DFT results

[r2SCAN+rVV10//rev-vdW-DF2] surface reaction AlH(Me-amd)(ads) → AlH(ads) + Me-amd(ads) on Ru(0001), Me-amd: N,N'-dimethylacetamidinate (remark: the same calculation in rev-vdW-DF2 missed its lab check): E_TS − E_IS, with the adsorbed reactant as initial state = 0.62 eV
[optB88-vdW//rev-vdW-DF2] the reaction Si2H6* → SiH3SiH2* + H* on Mo(110) precovered with 10.7 F per nm², 1.12 nm² cell (remark: the same calculation in rev-vdW-DF2 missed its lab check on clean surfaces' barriers; the layer rearranges into a higher form than its reference, and a lower one may exist; an adsorbed state may be short-lived; it may split as it lands; the layer has a lower arrangement that the search missed): E_TS − E_IS, with the adsorbed reactant as initial state = 0.10 eV
[RPBE//rev-vdW-DF2] reaction Rh(cod)* → Rh(cyclo[CH2CH2CHCHCH2CHCHCH])* + H* on Rh(111), cod: 1,5-cyclooctadiene: E_TS − E_IS, with the adsorbed reactant as initial state = 1.36 eV